compound	symmetry	system	functional	E_vac − E_F [eV]
SbTe2	P-3m1	(11-20) surface	rev-vdW-DF2	4.7
orthorhombic HoPdSn	Pnma	(210) surface	DFT-r2SCAN	3.7
cubic Zr₂RuOs	Fm-3m	(111) surface	DFT-r2SCAN	3.5
hexagonal Ho₂RuIr₃	P6₃/mmc	(0001) surface	DFT-r2SCAN	2.9